DFT results

DD-r2SCANH with spin-orbit coupling run on TlCd2O2(BO3) (Pbam) finished: excess of the least direct gap over the band gap by DD-r2SCANH = 0.00 eV
DD-r2SCANH with spin-orbit coupling run on α-Bi5O7I finished: excess of the least direct gap over the band gap by DD-r2SCANH = 0.12 eV